Computed values

Formula & Space group & Theory & Remark & Calculated absorption edge offset above Eg [eV] & Photon energy hν at the 10 per micron onset of direct absorption [eV] & Absorption coefficient at 589 nm from direct transitions [per μm] & Theoretical maximum power conversion efficiency of a 0.5 μm thick solar cell from direct absorption [%] \\
\hline
Ca2RhVO6 & P21/c & r2SCAN shifted to the HSE06 gap & - & 0.20 & 1.99 & 16 & 22.9 \\
trigonal Al2La6Se14Si & P3, #143 & r2SCAN+rVV10 shifted to the HSE06 gap & - & 0.40 & 3.31 & 0.00 & 6.5 \\
monoclinic O6PdRhSr2 & C2/m, #12 & r2SCAN shifted to the HSE06 gap & - & 0.32 & 1.46 & 59 & 23.4 \\
triclinic O7P2Ru & P-1, #2 & r2SCAN shifted to the HSE06 gap & - & 0.03 & 3.21 & 0.00 & 12.7 \\
tetragonal Cu2S4SiSr & I-42m, #121 & r2SCAN shifted to the HSE06 gap & - & 0.69 & 3.67 & 0.00 & 2.5 \\
orthorhombic silicon diarsenide & Pnma, #62 & r2SCAN+rVV10 shifted to the HSE06 gap & - & 0.15 & 2.68 & 7.3 & 27.2 \\
monoclinic Ca3CeP6Th2 & C2/m, #12 & r2SCAN+rVV10 shifted to the HSE06 gap & - & 0.47 & 1.50 & 33 & 19.6 \\
rhombohedral O12P3SnTi2 & R-3c, #167 & r2SCAN+U shifted to the HSE06 gap & - & 0.05 & 0.42 & 0.00 & 1.9 \\
orthorhombic lutetium manganite & - & r2SCAN+U shifted to the HSE06 gap & - & 0.77 & 2.95 & 0.028 & 6.5 \\
BeZnSn2As4 & I-42m & r2SCAN shifted to the HSE06 gap & - & 0.20 & 2.10 & 10 & 22.3 \\
trigonal ILuTe & P3m1, #156 & r2SCAN shifted to the HSE06 gap + spin-orbit coupling & - & 0.82 & 3.12 & 0.00 & 2.5 \\
CaAs2S4 & P1 & r2SCAN+rVV10 shifted to the HSE06 gap & - & 0.04 & 2.61 & 4.4 & 22.1 \\
monoclinic BaNNb3O7 & Cm, #8 & r2SCAN shifted to the HSE06 gap & - & 0.00 & 3.66 & 0.00 & 11.8 \\
C18H13NO2 & P-1 & r2SCAN+rVV10 shifted to the HSE06 gap & - & 0.05 & 2.45 & 0.00 & 13.6 \\
monoclinic AgO8S2Tl & C2/m, #12 & r2SCAN shifted to the HSE06 gap & - & 0.31 & 2.97 & 0.00 & 6.4 \\
rhombohedral HTe2U & R3m, #160 & r2SCAN+rVV10 shifted to the HSE06 gap & - & 0.01 & 0.88 & 39 & 27.4 \\
triclinic NiO7P2 & P-1, #2 & r2SCAN+U shifted to the HSE06 gap & - & 0.02 & 1.22 & 21 & 32.7 \\
monoclinic Bi2S4Zn & C2/m, #12 & r2SCAN shifted to the HSE06 gap + spin-orbit coupling & - & 0.16 & 2.24 & 6.4 & 24.6 \\
tetragonal ordered K0.5Na0.5TlBr4 & I-4, #82 & r2SCAN+rVV10 shifted to the HSE06 gap & - & 0.03 & 3.20 & 0.00 & 11.2 \\
rhombohedral I6KRb2V & R-3, #148 & r2SCAN+U+rVV10 shifted to the HSE06 gap & - & 0.05 & 3.29 & 2.9 & 20.7 \\
triclinic CoO8V3 & P1, #1 & r2SCAN+U shifted to the HSE06 gap & - & 0.09 & 2.59 & 0.00 & 13.7 \\
monoclinic Dy2PmSe6Tl3 & C2/m, #12 & r2SCAN+rVV10 shifted to the HSE06 gap & 4f levels left out & 1.06 & 3.43 & 0.00 & 4.6 \\
tetragonal Br2Cl4Cs2Mo & I4/mmm, #139 & r2SCAN+U+rVV10 shifted to the HSE06 gap & - & 1.38 & 2.92 & 0.073 & 5.4 \\
triclinic ordered Rb0.5Li0.5CoBr4 & P-1, #2 & r2SCAN+U+rVV10 shifted to the HSE06 gap & - & 0.02 & 2.03 & 14 & 22.8 \\